C$_2$CaCoO$_6$ in No. 148, temp. 300 K by r2SCAN+U -> frequency below which heat is carried (50%) 82 cm-1, frequency below which heat is carried (90%) 201 cm-1
lithium cuprate in No. 71, temp. 600 K by r2SCAN meta-GGA -> frequency below which heat is carried (50%) 109 cm-1, frequency below which heat is carried (90%) 289 cm-1
hexagonal perovskite rubidium magnesium hydride, temp. 300 K by r2SCAN meta-GGA -> frequency below which heat is carried (50%) 50 cm-1, frequency below which heat is carried (90%) 82 cm-1
HSeY in No. 187, temp. 600 K by r2SCAN meta-GGA -> frequency below which heat is carried (50%) 114 cm-1, frequency below which heat is carried (90%) 160 cm-1
hexagonal yttrium indium oxide in No. 185, temp. 300 K by r2SCAN meta-GGA -> frequency below which heat is carried (50%) 59 cm-1, frequency below which heat is carried (90%) 134 cm-1
AlCl3 in C2/m, at 300 K by r2SCAN+rVV10 -> frequency below which heat is carried (50%) 63 cm-1, frequency below which heat is carried (90%) 171 cm-1
Nb5Si3 in I4/mcm, at 600 K by r2SCAN meta-GGA -> frequency below which heat is carried (50%) 93 cm-1, frequency below which heat is carried (90%) 148 cm-1
Cu$_2$O$_4$Zn in No. 88, temp. 600 K by r2SCAN meta-GGA -> frequency below which heat is carried (50%) 64 cm-1, frequency below which heat is carried (90%) 198 cm-1
YAG (YAG), temp. 600 K by r2SCAN meta-GGA -> frequency below which heat is carried (50%) 66 cm-1, frequency below which heat is carried (90%) 195 cm-1
O$_5$Te$_2$Ti$_2$Y$_2$ in No. 139, temp. 600 K by r2SCAN+rVV10 -> frequency below which heat is carried (50%) 56 cm-1, frequency below which heat is carried (90%) 319 cm-1
Gd$_2$MoO$_6$ in No. 142, temp. 300 K by r2SCAN meta-GGA -> frequency below which heat is carried (50%) 97 cm-1, frequency below which heat is carried (90%) 458 cm-1
O$_6$PtSr$_3$ in No. 148, temp. 600 K by r2SCAN meta-GGA -> frequency below which heat is carried (50%) 44 cm-1, frequency below which heat is carried (90%) 116 cm-1
indium monotelluride in No. 187, temp. 600 K by r2SCAN+rVV10 -> frequency below which heat is carried (50%) 31 cm-1, frequency below which heat is carried (90%) 58 cm-1
wurtz-stannite Ag$_2$CdS$_4$Si, temp. 300 K by r2SCAN meta-GGA -> frequency below which heat is carried (50%) 22 cm-1, frequency below which heat is carried (90%) 73 cm-1
In$_2$O$_5$P in No. 2, temp. 300 K by r2SCAN meta-GGA -> frequency below which heat is carried (50%) 52 cm-1, frequency below which heat is carried (90%) 169 cm-1
AlInO$_6$Ru in No. 163, temp. 300 K by r2SCAN meta-GGA -> frequency below which heat is carried (50%) 78 cm-1, frequency below which heat is carried (90%) 168 cm-1
Mg$_8$Mn$_3$O$_{11}$ in No. 166, temp. 600 K by r2SCAN+U -> frequency below which heat is carried (50%) 180 cm-1, frequency below which heat is carried (90%) 381 cm-1
Ba3Sb2P in P-62m, at 300 K by r2SCAN+rVV10 -> frequency below which heat is carried (50%) 34 cm-1, frequency below which heat is carried (90%) 85 cm-1
cristobalite-type boron phosphate, temp. 600 K by r2SCAN meta-GGA -> frequency below which heat is carried (50%) 141 cm-1, frequency below which heat is carried (90%) 335 cm-1
zinc germanate in No. 148, temp. 600 K by r2SCAN meta-GGA -> frequency below which heat is carried (50%) 49 cm-1, frequency below which heat is carried (90%) 118 cm-1
AsCa$_2$OSbSr$_2$ in No. 107, temp. 300 K by r2SCAN+rVV10 -> frequency below which heat is carried (50%) 54 cm-1, frequency below which heat is carried (90%) 208 cm-1
O$_6$Sn$_5$ in No. 14, temp. 300 K by r2SCAN+rVV10 -> frequency below which heat is carried (50%) 41 cm-1, frequency below which heat is carried (90%) 151 cm-1
LaO$_6$SbSr$_2$ in No. 14, temp. 300 K by r2SCAN meta-GGA -> frequency below which heat is carried (50%) 53 cm-1, frequency below which heat is carried (90%) 173 cm-1
AgAl$_2$CuO$_4$ in No. 187, temp. 600 K by r2SCAN meta-GGA -> frequency below which heat is carried (50%) 163 cm-1, frequency below which heat is carried (90%) 429 cm-1